Simulation summary

Task: estimate the DFT (PBEsol) result for substitutional P on Si sites at the (011) twin boundary of C54-TiSi2 (one impurity atom per 1.13 nm², a being the shortest cell edge and c the longest) (remark: not checked against measurements).
Answer: solute binding energy at the most stable site relative to a substitutional site in bulk TiSi2, negative if bound 0.04 eV